hybrid DFT (HSE06) gives V2CuSi in P4/mmm a near-Fermi-level density of states (DOS, window half-width ≈ 0.2 eV) of 0.328 states/eV per atom, a shear modulus (VRH average) of 58.31 GPa, a VRH-averaged elastic modulus E of 159.2 GPa, a stiffness matrix element C11 of 225.2 GPa, a stiffness matrix element C12 of 220.3 GPa and a stiffness matrix element C13 of 135.4 GPa.